- MgO (Fm-3m), B on Mg's site next to Ti on Mg's site, charge 0, spin 3/2, about C1 symmetry, nucleus: Mg with 6 O at 2.02 to 2.12 Å and 1 B at 2.53 Å, 4.26 Å from the atom with the most spin: r²SCAN on HSE06 geometries (remark: a state with opposed spins is lower; the ground state is unsure) magnesium-25 quadrupole coupling constant eQV_zz/h -3.71 MHz, atomic spin population (Voronoi partitioning) 0.006 electrons